Computed values

crystal & space group & case & functional & remark & result \\
\hline
GeB3 & Imma, No. 74 & - & r²SCAN & - & electronic permittivity by r2SCAN 10.39 \\
Pr3Ge2Br & P-3m1, No. 164 & - & HSE06 & 4f levels left out & theoretical band gap 0.0 eV \\
Pb3ZnO4 & P-43n, No. 218 & (321) surface & r²SCAN & perhaps lowered by a distortion & surface energy 0.0 J/m² \\
RbB2PO6 & I-42d & - & r²SCAN & - & bulk modulus 83 GPa \\